DFT results

When a (100)-oriented surface of TiTa2NbC4 (I-4m2) (8.8 Å film) is calculated with HSE12s, the work function is 3.47 eV. We ran DFT-r2SCAN on a (100)-oriented surface of MgLaRhGe2 (I-4m2) (8.3 Å film) and found that its work function is 3.32 eV. When a (110)-oriented surface of Sr2Pd3 (Cmce) (7.2 Å film) is calculated with DFT-HSE06, the work function is 3.08 eV. When a (100)-oriented surface of Ta2Au (Fmmm) (9.1 Å film) is calculated with r²SCAN+D3(BJ)-ATM+SOC, the work function is 4.07 eV.